{"compound": "ζ′-Au₅Sn", "system": "(0001)-plane biaxial strain: -0.75%", "expt.": "unstrained Au5Sn (R32): band gap = 0 eV (a metal, no gap)", "method": "LAK", "computed energy gap [eV]": 0.00}